Bi2NiO6 (space group Pnnm) (at 300 K) was studied in r2SCAN+U, where its a-axis κ_ph within one 100 nm crystallite equals 4.9 W/(m K), its κ_L along b in a single 100 nm grain equals 10 W/(m K) and its lattice thermal conductivity along the c axis within a single 100 nm grain equals 5.3 W/(m K).
Within r2SCAN+rVV10, NdTeCl (space group P4/nmm, No. 129) (at 600 K) is found to have an a-axis κ_ph within one 100 nm crystallite of 2.1 W/(m K), a κ_L along b in a single 100 nm grain of 2.1 W/(m K) and a lattice thermal conductivity along the c axis within a single 100 nm grain of 1.4 W/(m K).
Within DFT-r2SCAN, Ca₃TaN₃ (space group Cmcm, No. 63) (at 300 K) is found to have an a-axis κ_ph within one 100 nm crystallite of 3.4 W/(m K), a κ_L along b in a single 100 nm grain of 3.6 W/(m K) and a lattice thermal conductivity along the c axis within a single 100 nm grain of 4.2 W/(m K).
Within r2SCAN+rVV10, yttrium thiophosphate (space group P-1, No. 2) (at 600 K) is found to have an a-axis κ_ph within one 100 nm crystallite of 1.4 W/(m K), a κ_L along b in a single 100 nm grain of 1.1 W/(m K) and a lattice thermal conductivity along the c axis within a single 100 nm grain of 0.38 W/(m K).
Within DFT-r2SCAN, Sr₃ZnPdO₆ (space group R-3c, No. 167) (at 300 K) is found to have an a-axis κ_ph within one 100 nm crystallite of 1.8 W/(m K), a κ_L along b in a single 100 nm grain of 1.8 W/(m K) and a lattice thermal conductivity along the c axis within a single 100 nm grain of 2.9 W/(m K).
Within DFT-r2SCAN, Cu₂BeSiS₄ (space group I-42m, No. 121) (at 600 K) is found to have an a-axis κ_ph within one 100 nm crystallite of 3.2 W/(m K), a κ_L along b in a single 100 nm grain of 3.2 W/(m K) and a lattice thermal conductivity along the c axis within a single 100 nm grain of 2.0 W/(m K).
Within r2SCAN+rVV10, Ca₃Te₂S (space group P-3m1, No. 164) (at 300 K) is found to have an a-axis κ_ph within one 100 nm crystallite of 3.3 W/(m K), a κ_L along b in a single 100 nm grain of 3.3 W/(m K) and a lattice thermal conductivity along the c axis within a single 100 nm grain of 2.5 W/(m K).
LuCuS₂ (space group P3m1, No. 156) (at 600 K) was studied in DFT-r2SCAN, where its a-axis κ_ph within one 100 nm crystallite equals 1.8 W/(m K), its κ_L along b in a single 100 nm grain equals 1.8 W/(m K) and its lattice thermal conductivity along the c axis within a single 100 nm grain equals 1.1 W/(m K).